First-principles data

formula & case & functional & remark & highest phonon wavenumber at q = 0 (without LO–TO splitting) [cm^-1] \\
\hline
rhombohedral LaGaO$_3$ & - & r2SCAN+D3(BJ) & without LO-TO splitting & 731 \\
tetragonal FeSi$_2$ & +2% uniaxial strain along [001], other dimensions held & GGA-PBEsol & without LO-TO splitting & 514 \\